We ran r2SCAN on an O atom (bonded to 2 Ga and 2 Zn; to 1 In, 2 Ga and 2 Zn without the defect; 3.87 Å from the defect) at an O vacancy (charge 0; the missing O was bonded to 3 In; nearest metals In at 1.8 Å, In at 2.3 Å, In at 2.3 Å, Ga at 3.6 Å and Zn at 3.6 Å) in a-InGaZnO$_4$ at a low density of 5.53 g/cm³ (remark: not checked against measurements; a learned potential made the glass; with the core hole its sign may differ) and found that its O 1s binding energy shift in the initial-state approximation, relative to the O mean in the pristine film is -0.21 eV and its initial-state oxygen 1s core-electron binding energy minus that of the same atom without the defect is -0.34 eV.